Computed values

crystal & symmetry & functional & average Bader volume per Pd atom [Å3] & average Bader volume per Au atom [Å3] & average Bader volume per B atom [Å3] \\
\hline
Pd8Au2B & Imm2, orthorhombic & r2SCAN & 15.3 & 17.7 & 6.2 \\